Simulation summary

With rVV10, we obtain for Nb4S3Se5 in P3m1 (+1.2% uniaxial strain along [1-100]) a volume of 22.1 Å3/atom.

Calculations on chalcopyrite CuBS2 (uniaxial [001] strain of +3%) with GGA-PBEsol yield an average Poisson strain of -0.960 %.

Calculations on BaGaAlS4 in P4/nbm with r²SCAN yield an electron effective mass m* of 0.40 m₀.

With r²SCAN, we obtain for TaPt in P4/nmm a basal-plane ρλ of 10.43 10⁻¹⁶ Ω m² and a (ρλ)_c of 19.78 10⁻¹⁶ Ω m².

With MVS, we obtain for Mg4AsSe2Cl in I4/mmm a calculated band gap of 2.40 eV.

With r²SCAN, we obtain for BaMg5P4 in P-3m1 (uniaxial [1-100] strain of +0.75%) an energy relative to the unstrained structure of 0.272 meV atom⁻¹ and a uniaxial stress σ (positive in tension) of 0.522 GPa.

With optB88-vdW, we obtain for HfCu3Se2S2 in Cmm2 (remark: doubtful: it includes the strain energy of another functional's geometry) a formation energy of -0.65 eV atom⁻¹.

Calculations on LiNO2 in Amm2 with r²SCAN yield a formation energy of -0.87 eV atom⁻¹. As measured, LiNO2 (phase not stated) has a formation enthalpy of -89 kcal/mol (298 K).

With HSE, we obtain for Li2SnF6 in P-31m a calculated band gap of 7.72 eV.

Calculations on HfTa2W3C6 in P4mm with GGA-PBEsol (remark: without LO-TO splitting) yield a maximum zone-center phonon frequency (no LO-TO splitting) of 686 cm^-1.

With HSE, we obtain for InGa3PSb3 in Pmm2 a calculated band gap of 0.54 eV.

With GGA-PBEsol, we obtain for MoCu2 in C2/c an electrical resistivity at 300 K of 45.3 μΩ·cm.

With GGA-PBEsol, we obtain for TiRh4 in I4/mmm an elastic tensor component C33 of 379.5 GPa, an elastic tensor component C44 of 103.2 GPa, a Voigt-Reuss-Hill Poisson ratio ν_VRH of 0.338, an aggregate compressional wave velocity VP of 5.853 km/s, a vt (polycrystal) of 2.897 km/s and a Debye temperature from elastic wave velocities of 403.1 K.

Calculations on Ta3W2Cu in P4/mmm with HSEsol yield a bulk elastic modulus of 232 GPa.

Calculations on NiSbO2 in C2221 with PBEsol+DMFT yield a largest screened d-shell local moment in the paramagnetic phase of 0.921 μ_B and a largest instantaneous d-shell magnetic moment of 1.049 μ_B.

With AM05, we obtain for Ti6ZnTe2 in P-62m (remark: doubtful: the average over energy may be far from the value at the Fermi level itself, and can even change the other way) an electronic density of states near the Fermi level (within about 0.2 eV) of 0.872 states/eV per atom.

Calculations on Sr2SeS2 in C2/m with GGA-PBEsol yield a bulk elastic modulus of 49 GPa.

With MACE-MPA-0 (machine-learned potential), we obtain for HfZrTa2N4 in Pmm2 a bulk elastic modulus of 310 GPa.

Calculations on BiAsO4 in I41/a with SevenNet-l3i5 (machine-learned potential) yield a formation energy of -1.30 eV atom⁻¹. In experiments on BiAsO4 (phase not stated), the formation enthalpy is -795.21 kJ/mol, or -1.3736 eV/atom (298.15 K).

Calculations on spinel Ge2SiN4 ((111)-plane biaxial strain: +1%) with PET-OMat-S (machine-learned potential) yield an energy relative to the unstrained structure of 3.529 meV atom⁻¹ and a direction-averaged in-plane stress σip (positive for tension) of 5.785 GPa.

With HSE, we obtain for MgTlI3 in P21/m a calculated band gap of 3.24 eV.

With EV93, we obtain for RbC2N2Br in C2/m ((001)-plane biaxial strain: -0.75%) an ε∞ (isotropic average) of 2.226 and a n_avg (long-wavelength limit, mean over directions) of 1.492.

With BLYP, we obtain for K3Ta2NbO9 in P-3m1 (remark: doubtful: it includes the strain energy of another functional's geometry) a formation energy of -2.82 eV atom⁻¹.

With GGA-PBEsol, we obtain for BaO2 in Cmcm (-2.4% uniaxial strain along [010]) a c of 5.162 Å, a ρ_calc of 4.759 g/cm^3, a mean distance to the closest neighbouring atom of 1.851 Å, a minimum first-shell coordination distance d_min of O of 1.474 Å and a largest O–ligand distance in the first coordination shell of 1.474 Å. In the lab, unstrained BaO2 (tetragonal, I4/mmm) shows a density of 5.43 g/cm³.